Computed values

Q: What does r2SCAN give for C15 HfV2 (Fd-3m)?
A: The ΔEf is 0.06 eV/atom.

Q: What does SevenNet-0 (machine-learned potential) give for SnSi3C2Ge2 (Pm)?
A: The ΔEf is 0.29 eV/atom.

Task: estimate the SevenNet-l3i5 (machine-learned potential) result for Sc2InAlO6 (#146).
Answer: ΔEf -2.86 eV/atom

Task: estimate the PBEsol result for AgNbS3 (#148) (R3 ordering, 38% unlike pairs).
Answer: ΔEf -0.59 eV/atom

Q: What does LDA give for BiInGa2O6 (#148) (R-3 ordering, 0% unlike pairs) (remark: doubtful: it includes the strain energy of another functional's geometry)?
A: The ΔEf is -1.84 eV/atom.

Task: estimate the r2SCAN result for Heusler LiAg2Sn (#225) (remark: doubtful: it includes the strain energy of another functional's geometry).
Answer: ΔEf -0.19 eV/atom

Task: estimate the r2SCAN result for W2Ge3C5 (#119).
Answer: ΔEf 0.51 eV/atom

Q: What does PBEsol give for Cu3Au-type MnPt3?
A: The ΔEf is -0.29 eV/atom.

Q: What does MACE-MPA-0 (machine-learned potential) give for AuAg2Cu3 (#42)?
A: The ΔEf is 0.23 eV/atom.

Q: What does MACE-MPA-0 (machine-learned potential) give for PbMg3Se2Te2 (Cm)?
A: The ΔEf is -0.86 eV/atom.

Task: estimate the PBE result for SnSiSe4 (#42).
Answer: ΔEf -0.30 eV/atom

Measurements on GeO2 (hexagonal, P3121) find a formation enthalpy of -552.3 kJ/mol (298 K).
Task: estimate the PBE result for alpha-PbO2-type GeO2 (#60).
Answer: ΔEf -1.58 eV/atom

Q: What does r²SCAN+rVV10 give for TaW5CN5 (#156) (remark: doubtful: it includes the strain energy of another functional's geometry)?
A: The ΔEf is -0.08 eV/atom.

Q: What does SevenNet-0 (machine-learned potential) give for ZrHfMn (#74)?
A: The ΔEf is 0.03 eV/atom.

Q: What does SCAN give for Ba2CaZr3O9 (P-3m1) (remark: doubtful: it includes the strain energy of another functional's geometry)?
A: The ΔEf is -3.62 eV/atom.

Q: What does PET-OMAD-S (machine-learned potential) give for CdGeN2 (#160)?
A: The ΔEf is 0.20 eV/atom.

Task: estimate the optB88-vdW result for TiCl4 (#15).
Answer: ΔEf -1.87 eV/atom

Q: What does LAK give for Mg3ZnF8 (#12) (remark: doubtful: it includes the strain energy of another functional's geometry)?
A: The ΔEf is -3.66 eV/atom.

Task: estimate the PET-OMat-S (machine-learned potential) result for PdNi2 (#71).
Answer: ΔEf 0.03 eV/atom

Task: estimate the rev-vdW-DF2 result for WMoSeSTe2 (#156).
Answer: ΔEf -0.43 eV/atom

Task: estimate the r2SCAN result for CaYAsS (#123).
Answer: ΔEf -2.10 eV/atom

Q: What does PBEsol give for SnSi3Ge4 (#38) (remark: doubtful: it includes the strain energy of another functional's geometry)?
A: The ΔEf is 0.07 eV/atom.

Task: estimate the MACE-MPA-0 (machine-learned potential) result for Nb2CSb MAX phase (#194).
Answer: ΔEf -0.46 eV/atom

Q: What does LAK give for CdZnSe2 (#115) (remark: doubtful: it includes the strain energy of another functional's geometry)?
A: The ΔEf is -0.83 eV/atom.

Q: What does PBEsol give for TiMoSi4 (#38)?
A: The ΔEf is -0.43 eV/atom.

Q: What does r2SCAN give for Ge2PbSiN4 (#82) (remark: doubtful)?
A: The ΔEf is 0.04 eV/atom.

Task: estimate the optB86b-vdW result for PbSiGe2 (P-4m2).
Answer: ΔEf 0.24 eV/atom

Q: What does PBEsol give for InAlS3 (#194)?
A: The ΔEf is -0.76 eV/atom.

Q: What does PBE give for Zn2SSe (Cm)?
A: The ΔEf is -0.79 eV/atom.

Q: What does PBE give for W2O3S3 (#65) (remark: doubtful: it includes the strain energy of another functional's geometry)?
A: The ΔEf is -1.05 eV/atom.

Task: estimate the PET-OMat-S (machine-learned potential) result for CdZn5S6 (#156).
Answer: ΔEf -0.77 eV/atom

Task: estimate the PBEsol result for MnFePd3Ni3 (#115).
Answer: ΔEf -0.08 eV/atom